Computed values

PBE0-D3(BJ)//ωB97X-D3(BJ) gives the gas-phase dissociative ionization e⁻ + GeMe3(NSi2H6) → GeMe3⁺ + NSi2H6 + 2 e⁻ (remark: not checked against measurements) a thermochemical reaction threshold ΔE(0 K) of 10.31 eV. B2GP-PLYP-D3(BJ)//ωB97X-D3(BJ) gives the gas-phase electron-impact dissociative ionization RuO2(OH)2 + e⁻ → O⁺ + RuO(OH)2 + 2e⁻ (remark: not checked against measurements; a ground state's spin is unsure) a thermochemical reaction threshold ΔE(0 K) of 18.28 eV.